- Fm-3m PrN(100) on Fd-3m La2Zr2O7(110): r²SCAN+rVV10 work of separation 1.28 J/m², shortest distance across 2.14 Å, interface dipole -0.267 eV
- D019 Ni3Sn: DFT-r2SCAN density 9.77 g/cm³, energy above competing phases 8 meV/atom, cohesive energy 4.43 eV/atom, states at Fermi level 0.51 per eV per atom